DFT results

formula	symmetry	method	formation energy [eV per atom]
K2Rb2SSe	P4mm	DFT-PBEsol	-0.96
BeOsPb	I4mm	N12	0.36